Computed values

formula	space group	system	method	remark	result
monoclinic HfO2	P21/c	Ba on Hf's site next to a vacancy of O, on the O site with 3 Hf neighbours at a mean 2.08 Å, net spin 0 μB at charge -2 and 1 μB at charge -3	HISS	such barriers missed their lab check, and real ones can be far lower	classical capture barrier from the configuration-coordinate curves (electron capture at charge -2) 0.12 eV; Marcus capture barrier (electron capture at charge -2) 0.12 eV
Si2H6* dissociation into SiH3SiH2* and H* on the Si-terminated (112) surface of tetragonal WSi2 with 12.9 preadsorbed O atoms per nm²	-	1.24 nm² of surface per periodic cell	harmonic transition-state theory on RPBE//rev-vdW-DF2	the surface itself rearranges; may include a further rebuilding of the surface; the reactant is unbound in this method, so this means little	log10 of the forward rate constant in s⁻¹ (200 °C) -0.6; log10 of the forward rate constant in s⁻¹ (300 °C) 1.8; log10 of the forward rate constant in s⁻¹ (400 °C) 3.5
HF-mediated Ti–O bond scission in the TiO2 model cluster Ti(OH)F2-OTi(OH)3 in water	-	1 M etchant, 3 more waters treated explicitly, bond from the metal to the incoming group forms first	PBE0-D3(BJ)/SMD//B3LYP-D4	this method missed its lab check; includes the metal's uptake of water; the metal may hold too few waters; forms with a further bridge, which can be much lower, were left out	Gibbs energy of the reactant complex relative to the separated reactants (25 °C) -7.6 kJ/mol; Gibbs energy of the first transition state relative to the separated reactants (Ti-F forms and H transfer, 25 °C) 23.9 kJ/mol; Gibbs energy of the intermediate relative to the separated reactants (with the bond whole and a new group other than water on the metal, 25 °C) -38.7 kJ/mol; Gibbs energy of the product complex relative to the separated reactants (25 °C) -14.1 kJ/mol
the aqueous cleavage of the Y-O bond of YF2(H2O)-OY(OH)2(H2O) (a cluster model of Y2O3) by F⁻	-	3 further explicit waters, etchant at 1 mol/L, a path on which the metal first binds the new group	LC-ωPBE-D3(BJ)/SMD//B3LYP-D4	this method missed its lab check; the metal has fewer neighbors than in many solids, so may react far more easily than its film; the metal may hold too few waters; ωB97M-V's barriers on metals are below measured ones; forms with a further bridge, which can be much lower, were left out	Gibbs energy barrier at 25 °C (largest rise from the reactants or any minimum reached first) 37.9 kJ/mol; log10 of the Eyring rate per bond in s⁻¹ (25 °C, 1 mol/L of etchant) 6.2
rhombohedral LaAlO3	R-3c	interstitial Ge, in the lowest form on its migration path	hybrid DFT (HSE06)	rough, as the host's stress is far from linear; a rival form or path lies close; not checked against measurements	lowest principal value of the elastic dipole (positive if it expands the crystal) (charge +4, Fermi level at the valence band top) 18.2 eV; middle principal value of the elastic dipole (positive if it expands the crystal) (charge +4, Fermi level at the valence band top) 21.0 eV; highest principal value of the elastic dipole (positive if it expands the crystal) (charge +4, Fermi level at the valence band top) 43.1 eV
platinum solute at the Σ11[1-10](113) symmetrical tilt grain boundary in face-centered cubic copper	-	solute on the Cu site 2.2 Å away from the interface plane, boundary area of 0.85 nm² per solute atom	DFT (r2SCAN)	this method missed its lab check	segregation energy from a substitutional site in bulk Cu (negative if bound) -0.02 eV
diamond-cubic Ge	Fd-3m	Ga on Ge's site next to N on Ge's site, at the measured lattice, charge -1, spin 1/2, about C3v symmetry, nucleus: N with 3 Ge at 2.08 Å and 1 Ga at 2.14 Å, part of the defect, 2.08 Å from the atom with the most spin	hybrid DFT (HSE06)	the cell is far too small for this state; sensitive to the k-mesh	net p spin on the atom (in its PAW sphere) 0.001 electrons
Al2O3-covered Ge(001)	-	Ge atom (bonded to 1 F at 1.77 Å, 1 O at 1.89 Å and 2 Ge at 2.45 to 2.54 Å; bonded to the added F; 0.1 Å into the amorphous Al2O3 from the interface) at a Ge dangling bond (backed by three Ge) with added F (charge 0; 0.4 Å into the amorphous Al2O3 from the interface) in a stack	hybrid DFT (HSE06)	one small model of the interface; the defect has rebonded away from its first site	intrinsic-atomic-orbital (IAO) charge of Ge (ground state) 0.83 e
Al0.67Sc0.33N, layered hexagonal, buckling suppressed by constraint, cation-site dopants Zn (2.08%) and Ti (2.08%)	-	zero stress, one Al30Sc16TiZnN48 special quasirandom structure (SQS)	r²SCAN+rVV10	not checked against measurements	lattice constant a 3.435 Å; lattice constant c 4.292 Å
conversion of surface-bound Zn(C2H5)2 and WOF4 into surface-bound Zn(C2H5)2F and WOF3 on W(110)	-	-	harmonic transition-state theory on optB88-vdW//rev-vdW-DF2	the same calculation in rev-vdW-DF2 missed its lab check on barriers; only an estimate, as no saddle converged; further bonds break past the saddle	log10 of the forward rate constant in s⁻¹ (200 °C, per site at unit coverages) -9.9; log10 of the forward rate constant in s⁻¹ (300 °C, per site at unit coverages) -5.9; log10 of the forward rate constant in s⁻¹ (400 °C, per site at unit coverages) -3.0
a-InGaZnO (In:Ga:Zn = 1:2:1)	-	O atom (neighbours Ga at 1.81 Å (which has 4 O), Zn at 2.01 Å (4 O), Zn at 2.06 Å (5 O), In at 2.24 Å (7 O)), quenched sample no. 5, free of defects, convolved with a 1 eV broadening function, energies calibrated on the observed peak of ZnO	r²SCAN with half a core hole	such values missed their lab check; a learned potential made the glass	onset of the O K-edge absorption (where the cross-section reaches 0.25 Mb) 532.21 eV; centroid of the O K-edge absorption (over 528 to 548 eV) 539.24 eV; peak energy of the O K-edge absorption (1st of 4 peaks) 533.3 eV; peak energy of the O K-edge absorption (2nd of 4 peaks) 536.4 eV; peak energy of the O K-edge absorption (3rd of 4 peaks) 537.9 eV; peak energy of the O K-edge absorption (4th of 4 peaks) 540.1 eV
wurtzite AlN	P63mc	Sc on Al's site next to a vacancy of Al, charge -1, spin 1, about Cs symmetry, nucleus: N with 4 Al at 1.88 to 1.90 Å, 2.9 Å from the atom with the most spin, mean of 2 alike	r²SCAN on HSE06 geometries	in a test radical the isotropic part was over 25% off the all-electron value	isotropic ¹⁴N hyperfine coupling a 2.19 MHz; axial ¹⁴N hyperfine coupling b (A∥ = a + 2b) 1.13 MHz